orthorhombic Co₂Fe₄Ni₉Pt (Pmmm), Ga_Ni center (site 2 of 5), doped with 5.56% gallium / r²SCAN / DOS within ~0.4 eV of E_F 0.547 states/eV per atom / spin polarisation near the Fermi level -47.56 % / total magnetic moment per cell 44.27 Bohr magnetons / largest on-site spin moment 3.231 Bohr magnetons
tetragonal Ga₄La₂PtZn₃ (P4̄m2) / HSEsol / DOS within ~0.4 eV of E_F 0.366 states/eV per atom
triclinic C₃Hf₆N₂O (P1̄), V_Hf⁰ center (next to 3 C and 3 N), 36-atom supercell / optB88-vdW / DOS within ~0.4 eV of E_F 0.211 states/eV per atom
cubic C₄Hf₃V (Pm3̄m) / HSE06 / DOS within ~0.4 eV of E_F 0.244 states/eV per atom
CuAl2-type Ta2Ni (I4/mcm), Sn substituting for Ta, 1 in 16 / BEEF-vdW / DOS within ~0.4 eV of E_F 0.909 states/eV per atom
Fe (Fm-3m) / PBEsol (remark: doubtful) / DOS within ~0.4 eV of E_F 1.623 states/eV per atom
orthorhombic Cu₆GaMn (Amm2), Cd_Ga center, site fraction 1/4 / r²SCAN / DOS within ~0.4 eV of E_F 0.329 states/eV per atom / total magnetic moment per cell 0.099 Bohr magnetons / largest on-site spin moment 4.085 Bohr magnetons
tetragonal Ge₂HfIrNi₂ (P4mm) / r2SCAN+rVV10 / DOS within ~0.4 eV of E_F 0.699 states/eV per atom
cubic TiV₂ (Fd3̄m), W_Ti center, site fraction 1/8 / r²SCAN / DOS within ~0.4 eV of E_F 1.979 states/eV per atom
monoclinic CrN₂W (Cm), Mn_Cr center, site fraction 1/8 / SOGGA / DOS within ~0.4 eV of E_F 0.443 states/eV per atom / spin polarisation near the Fermi level -5.20 % / total magnetic moment per cell 0.684 Bohr magnetons / largest on-site spin moment 3.292 Bohr magnetons
hexagonal Fe₁₂Hf₂P₇ (P6̄), Zr_Hf center (18-fold site), site fraction 1/4 / PBEsol / DOS within ~0.4 eV of E_F 0.792 states/eV per atom / spin polarisation near the Fermi level 5.46 % / total magnetic moment per cell 1.636 Bohr magnetons / largest on-site spin moment 0.613 Bohr magnetons
CdScBi (P4/nmm) / SCAN / DOS within ~0.4 eV of E_F 0.463 states/eV per atom